- trigonal indium tin oxide InSnO$_3$ in P$\bar{3}$1m, -2.4% biaxial strain parallel to (0001), zero out-of-plane strain: PBEsol median of the optical transition energies 6.160 eV, strain energy 15.28 meV per atom, average in-plane stress (tensile positive) -6.037 GPa
- cubic Kr (krypton) in Fm$\bar{3}$m, under 8 GPa: LDA median of the optical transition energies 12.02 eV
- PtN2O2 in R-3m, +1.2% uniaxial strain along [1-100]: rev-vdW-DF2 median of the optical transition energies 4.540 eV, strain energy 1.003 meV per atom, longitudinal stress in uniaxial tension (+) or compression (−) 2.145 GPa
- monoclinic TiSeS$_4$ in P2/m, -3.6% biaxial strain parallel to (100), zero out-of-plane strain: r2SCAN median of the optical transition energies 2.536 eV
- rhombohedral calcium bismuth titanium oxide CaBi$_2$TiO$_6$ in R3, under 8 GPa: HSE06+BSE median of the optical transition energies 6.063 eV
- rhombohedral yttrium scandium gallium oxide Y$_2$ScGaO$_6$ in R$\bar{3}$, constrained to the Y$_2$ScAlO$_6$ lattice: PBEsol median of the optical transition energies 8.481 eV
- tetragonal Bi$_4$Ge$_3$O$_{12}$ (bismuth germanate) in I4/mmm: r²SCAN+D3(BJ) median of the optical transition energies 7.047 eV
- cubic calcium titanium lead oxide CaTiPb$_2$O$_6$ in F$\bar{4}$3m: HSE06+BSE median of the optical transition energies 6.020 eV
- perovskite yttrium scandate, uniaxial strain ε = +1% along [100]: PBEsol median of the optical transition energies 8.114 eV, strain energy 0.918 meV per atom, longitudinal stress in uniaxial tension (+) or compression (−) 2.576 GPa
- tetragonal vanadium niobium oxide VNbO$_5$ in P4/nmm: TASK median of the optical transition energies 6.881 eV
- B8 barium oxide, -2.4% biaxial strain parallel to (11$\bar{2}$0), zero out-of-plane strain: PBEsol median of the optical transition energies 7.544 eV, strain energy 14.40 meV per atom, average in-plane stress (tensile positive) -4.801 GPa
- trigonal Sn$_3$HfS$_3$Se$_5$ in P3m1: LDA median of the optical transition energies 3.860 eV
- triclinic SrVSbO$_6$ in P1: PBEsol median of the optical transition energies 5.836 eV
- GeCO4 in I-4: r2SCAN median of the optical transition energies 12.06 eV
- rhombohedral PbSrNBr in R3m: r²SCAN+rVV10 median of the optical transition energies 5.189 eV
- Mg2PN3 in Cmc21, +1.5% uniaxial strain along [001], other dimensions held: PBEsol median of the optical transition energies 8.670 eV, strain energy 1.369 meV per atom, longitudinal stress in uniaxial tension (+) or compression (−) 2.946 GPa